DFT results

Crystal & Symmetry & Case & Theory & Remark & Result \\
\hline
TiHf$_{2}$NbO$_{8}$ & P1 & neutral $\mathrm{V_{Hf}}$ center (site 2 of 2), 36-atom supercell & PBEsol & - & DOS within ~0.4 eV of E$_{F}$ 0.041 states/eV per atom; spin polarization around the Fermi energy -29.54 %; total spin moment per cell 1 μ_B; max. atomic spin moment m$_{s}$ 0.536 μ_B \\
Ag$_{5}$Cu$_{6}$Al & Cm & neutral $\mathrm{V_{Cu}}$ center (site 5 of 6), 36-atom supercell & HISS & - & DOS within ~0.4 eV of E$_{F}$ 0.218 states/eV per atom \\
B$_{7}$N$_{5}$P$_{2}$ & R3m & $\mathrm{Si_{P}}$ center (site 2 of 2), doped with 25% silicon & r2SCAN+D4 & doubtful: the k-mesh, or the interpolation on it, may be too coarse & DOS within ~0.4 eV of E$_{F}$ 0.072 states/eV per atom \\
HfTa$_{3}$Nb$_{2}$N$_{6}$ & P3m1 & neutral $\mathrm{V_{Nb}}$ center (site 2 of 2), 48-atom supercell & r²SCAN & - & DOS within ~0.4 eV of E$_{F}$ 0.264 states/eV per atom \\
Y$_{6}$BiAs$_{2}$S$_{3}$ & P-1 & neutral $\mathrm{V_{S}}$ center (site 1 of 2), 36-atom supercell & HSE06 & - & DOS within ~0.4 eV of E$_{F}$ 0.299 states/eV per atom \\
Mn3Co5Ni2 & P4mm & Fe substituting for Co (site 1 of 5), 20% Fe & PBEsol & not the ground state; doubtful & DOS within ~0.4 eV of E$_{F}$ 1.348 states/eV per atom; spin polarization around the Fermi energy -1.66 %; total spin moment per cell 8.097 μ_B; max. atomic spin moment m$_{s}$ 2.404 μ_B \\
TiTaRu6 & P4/mmm & neutral Ru-on-Ta antisite, 32-atom cell & N12 & - & DOS within ~0.4 eV of E$_{F}$ 1.184 states/eV per atom \\
TaWS4 & R3m & neutral Ta-on-W antisite, 24-atom cell & r2SCAN+rVV10 & - & DOS within ~0.4 eV of E$_{F}$ 0.430 states/eV per atom \\